First-principles data

Within BEEF-vdW, CaTiSb2 (R-3m, #166) is found to have a density of states within about 0.4 eV of the Fermi energy of 0.506 states/eV per atom.